Within TM, NdTeCl (P4/nmm) is found to have a largest spin moment on one atom of 2.918 μB.
Within SevenNet-l3i5 (machine-learned potential), Zn₃CuO₄ (Pm-3m) (remark: doubtful: the cell and its end members may not have kept one structure) is found to have an energy of mixing from ZnO and CuO in the Fm-3m structure of 5.007 meV/atom.
ZrW₂Te₆ (P-31m) was studied in rev-vdW-DF2, where its energy of formation equals -0.18 eV per atom.
Within r²SCAN, zirconium substituting for zinc in pyrite-type ZnO₂ (1 in 16) is found to have a net spin moment of the cell of 2 μB and a largest spin moment on one atom of 0.178 μB.